Calculated properties

| crystal | symmetry | system | observed | functional | E_vac − E_VBM [eV] |
|---|---|---|---|---|---|
| wurtzite magnesium oxide (11-20) surface | P63mc, #186 | thickness t = 16.5 Å | MgO (Fm-3m): ionisation energy 9.1 eV (UPS) | HSE | 6.74 |